Simulation summary

formula & symmetry & case & theory & remark & result \\
\hline
Ti$_{3}$Sn & Pm$\bar{3}$m & (110) plane strained biaxially by +2.4%, remaining dimensions unchanged & PBEsol & - & near-Fermi-level density of states (DOS, window half-width ≈ 0.2 eV) 1.510 states/eV per atom; mean carrier speed at the Fermi energy 1.801 10⁵ m/s; elastic strain energy 17.53 meV per atom; mean in-plane stress σ$_{∥}$ (positive = tensile) 6.318 GPa \\
ZrGe$_{2}$Si$_{3}$N$_{8}$ & Cc & - & GW (G₀W₀@PBEsol) & - & theoretical E$_{g}$^dir 4.409 eV \\
Ag$_{2}$Cu$_{2}$O$_{3}$ & I4$_{1}$/amd & - & PBEsol & - & electron spin polarization in an energy window around E$_{F}$ 6.85 % \\
CsTaCl$_{3}$ & P6$_{3}$/mmc & - & PET-OMat-S (machine-learned potential) & - & second-order elastic constant C$_{44}$ 12.55 GPa; isotropic Poisson ratio (VRH) 0.275; aggregate compressional wave velocity V$_{P}$ 3.028 km/s; shear sound speed (polycrystalline) 1.687 km/s; θ$_{D}$ from elastic constants 182.4 K \\
PbMn$_{2}$F$_{6}$ & P$\bar{3}$1m & lattice fixed to that of PbCo$_{2}$F$_{6}$ & PBEsol & - & m$_{e}$* 0.59 mₑ \\
Ba$_{4}$Al$_{6}$O$_{12}$Te & I$\bar{4}$3m & - & MACE-MPA-0 (machine-learned potential) & - & aggregate compressional wave velocity V$_{P}$ 6.011 km/s; shear sound speed (polycrystalline) 3.254 km/s; θ$_{D}$ from elastic constants 398.8 K \\
Hf2VIn & P4/mmm & +1% biaxial strain in the (001) plane & PBEsol & - & V/N 19.3 Å^3/atom \\
HfTiMoPd & P4mm & - & mBEEF & - & V/N 16.5 Å^3/atom \\
CdScPS & R3m & - & HSE06 & - & theoretical band-gap energy 2.83 eV \\
Ti$_{3}$CrCN & Amm2 & parallel spin alignment & LDA & - & near-Fermi-level density of states (DOS, window half-width ≈ 0.4 eV) 0.603 states/eV per atom; electron spin polarization in an energy window around E$_{F}$ -0.68 %; max. atomic spin moment m$_{s}$ 0.205 μ_B \\
divanadium pentoxide & Pbam & lattice fixed to that of Ta$_{2}$O$_{5}$ & GLLB-SC & doubtful & m$_{h}$* (harmonic average over directions) 6.705 mₑ \\
Fe$_{3}$Pt$_{12}$Al & P4/mmm & - & PET-OMat-S (machine-learned potential) & not the ground state & V/N 14.9 Å^3/atom \\
Fr2AgBr6 & Fm-3m & - & PBEsol & - & formation energy per atom -0.98 eV/atom \\
copper aluminium disulphide & P4$_{2}$/m & - & PET-OMat-S (machine-learned potential) & - & arithmetic mean of the Voigt and Reuss shear moduli 6.05 GPa; Young's modulus E in the Hill approximation 14.91 GPa; second-order elastic constant C$_{11}$ 15.43 GPa; second-order elastic constant C$_{12}$ 0.18 GPa; second-order elastic constant C$_{13}$ 1.86 GPa; second-order elastic constant C$_{33}$ 63.13 GPa \\
Ba2CoAuN & P4/mmm & - & vdW-DF-cx & doubtful: it includes the strain energy of another functional's geometry & formation energy per atom -0.65 eV/atom \\
Sn$_{3}$Ge$_{3}$Se$_{5}$Te & P3m1 & - & MACE-MPA-0 (machine-learned potential) & - & bulk modulus 26 GPa \\
SrAuSn$_{2}$ & Cmcm & - & SCAN & doubtful: it includes the strain energy of another functional's geometry & formation energy per atom -0.70 eV/atom \\
Cs$_{2}$HgSe$_{2}$ & C2/m & - & HSE06 & doubtful & m$_{h}$* (harmonic average over directions) 1.314 mₑ \\
Ta$_{6}$FeAlGa & P$\bar{6}$ & +1% [0001] uniaxial strain & BEEF-vdW & - & near-Fermi-level density of states (DOS, window half-width ≈ 0.2 eV) 0.590 states/eV per atom \\
Y3RuGa3Ge2 & P-62m & - & PET-MAD-S 1.6 (machine-learned potential) & without LO-TO splitting & highest optical phonon frequency at Γ 216 cm^-1 \\
Zr$_{3}$TiS & Pm$\bar{3}$m & - & MACE-MPA-0 (machine-learned potential) & - & lowest q = 0 optical phonon frequency ν$_{opt}$ (minus sign if imaginary) -68.15 cm^-1 \\
PtNb$_{2}$S$_{4}$Se$_{2}$ & C2/m & - & HISS & - & theoretical band-gap energy 0.00 eV \\
YIr$_{2}$In & P6$_{3}$/mmc & +4.5% [1$\bar{1}$00] uniaxial strain & r²SCAN & - & strain averaged over the two transverse directions -1.758 % \\
ditantalum carbide & I4/mcm & lattice fixed to that of Mn$_{2}$C & PBEsol & - & ⟨d$_{NN}$⟩ 2.082 Å; mean Ta-site bond distance (CN = 4) 2.082 Å \\